Calculated properties

According to HSE06, Ga on Hf's site near the interface of amorphous HfO2 on amorphous InGaZn4O7 (2.1 Å into the amorphous HfO2 from interface 2, at a site bonded to 8 O) (remark: one site in one model; involves a charge at which the stack's own anions bond to each other; this method missed its lab check; includes rebonding) has a vertical transition level relative to the a-InGaZn4O7 valence band maximum, q = +2 → +1 of 2.91 eV, an E_relax after vertical transition (+2 → +1) of 1.78 eV and a configuration coordinate displacement ΔQ for the +2/+1 transition of 7.5 amu^½ Å.
According to HSE06, F interstitial near the amorphous Al2O3/amorphous InGaZn4O7 interface (0.3 Å into amorphous Al2O3 from interface 1, bonded to 2 Al at charge +3 and to 1 Al + 1 Zn at charge -1) (remark: one site in one model; a metastable level; the glass itself may hold the carrier; this method missed its lab check; includes rebonding) has a vertical transition level relative to the a-InGaZn4O7 valence band maximum, q = 0 → -1 of 2.52 eV, an E_relax after vertical transition (0 → -1) of 1.64 eV and a configuration coordinate displacement ΔQ for the 0/-1 transition of 4.4 amu^½ Å.